First-principles data

r2SCAN with semicore states predicts that a Ga atom (bonded to 4 O at 1.79 to 1.89 Å) in amorphous InGaZnO$_{4}$ (defect-free quenched configuration #1) (remark: such values missed their lab check; a learned potential made the glass) has a quadrupole coupling C_Q of ⁷¹Ga of 17.6 MHz.